compound, space group, case, theory, result
W3MoS8, P-6m2, -, PBE+D3(BJ), V/N 17 Å^3/atom
Mn-Cu-Ni compound Mn2Cu3Ni3, P4mm, lattice parameters set to Mn2Pt3Ni3 values, DFT-PBEsol, magnetic moment 1.2 μB/atom